Task: estimate the rev-vdW-DF2 result for hexagonal MoAsI (space group P-6m2) (at p = 1.5 GPa).
Answer: cell volume per atom 21.1 A^3/atom